DFT results

r²SCAN predicts that Ga₇Sr₂Ge (P-4m2) has a formation energy of -0.44 eV/atom.
r²SCAN gives NiCa₂Si (P-3m1) (no spin) a formation energy of -0.45 eV/atom.
r²SCAN gives Al₃Pm (P6₃/mmc) a formation energy of -0.49 eV/atom.
r²SCAN gives ScVCl6 (P-31c) a formation energy of -2.03 eV/atom.
r2SCAN+U+rVV10 gives orthorhombic InS a formation energy of -0.71 eV/atom. In experiments on it, the formation enthalpy is -33 kcal/mol, or -0.716 eV/atom (298 K).
r²SCAN gives Ga₄BaO₇ (Pnma) a formation energy of -2.27 eV/atom.
HSE06 predicts that ordered In₀.₂₅Ga₀.₇₅N (Cm) has a formation energy of -0.35 eV/atom.
r2SCAN+rVV10 gives Al₂TeS₂ (I4₁md) a formation energy of -1.02 eV/atom.
r²SCAN gives TaDyO₄ (P-1) a formation energy of -3.56 eV/atom.
r²SCAN gives AgYSi (P-62m) a formation energy of -0.64 eV/atom.
r²SCAN predicts that ε-Co₃N has a formation energy of 0.17 eV/atom.
r²SCAN predicts that Zr2CdN (P63/mmc) has a formation energy of -1.07 eV/atom.